First-principles data

a single Ag_Ni substitutional defect in the first atomic layer of ferromagnetic Ni(111) was studied in rev-vdW-DF2, where its Ag z-coordinate relative to the top atoms of the clean slab (positive towards vacuum) equals 0.52 Å, its Ag displacement from the ideal lattice site equals 0.52 Å, its Ag–Ni NN distance equals 2.57 Å, its net charge on silver (Bader partitioning) equals -0.11 e, its ΔM_slab equals -1.0 μB and its maximal displacement magnitude among host atoms equals 0.05 Å.